DFT results

formula; space group; system; method; remark; result
GeSb2Se4; R-3m; at 1.5 GPa; r2SCAN+rVV10; without LO-TO splitting; highest optical phonon frequency at Γ 215 cm-1
TiRuPtCu; Pmmm; -; WC; -; volume 14 Å^3/atom
tetragonal Mo₂CuAl; I4/mmm, no. 139; -; SCAN; -; "DOS within ~0.2 eV of EF 0.481 states/eV per atom; avg. Fermi velocity vF 5.792 10⁵ m/s"
orthorhombic Rb₂AuCl; Cmcm, no. 63; -1.2% [010] uniaxial strain; HSE06; -; "unit-cell parameter a 4.796 Å; b 26.00 Å; lattice constant c 4.845 Å; theoretical density 4.434 g/cm³; mean distance to the closest neighbouring atom 3.177 Å; shortest bond length from Au to its first coordination sphere 3.011 Å"
triclinic LiOsCl₆; P-1, no. 2; -; LDA; doubtful: it includes the strain energy of another functional's geometry; formation energy per atom -0.9 eV atom⁻¹
monoclinic barium orthothiosilicate; P2₁/m, no. 11; -; r2SCAN; -; formation energy per atom -1.9 eV atom⁻¹
tetragonal silicon ditelluride; I-42d, no. 122; under uniaxial strain of +1.6% in the [001] direction, other dimensions fixed; PET-OMat-S (machine-learned potential); -; "elastic strain energy 0.533 meV/atom; uniaxial stress (tension positive) 0.291 GPa"
L10 CrPt; -; -; HSE06; -; volume 15 Å^3/atom
LaYMn2Os2P4; C222; -; MACE-MPA-0 (machine-learned potential); -; formation energy per atom -0.9 eV atom⁻¹
BaCdLa2O5; Immm; -; r2SCAN; -; hole effective mass mh* harmonically averaged over directions 1.070 m₀
hexagonal ZrNbC; P-62m, no. 189; -; rev-vdW-DF2; -; DOS within ~0.2 eV of EF 0.800 states/eV per atom
cubic In₈Bi₇P; F-43m, no. 216; -; PBEsol; -; "ΔE_mix vs. F-43m InP and F-43m InBi 32.32 meV/atom; Poisson's ratio (Voigt–Reuss–Hill average) 0.356; polycrystalline longitudinal elastic wave velocity vl 2.787 km/s; polycrystalline shear wave velocity 1.319 km/s; θD^el 133.6 K"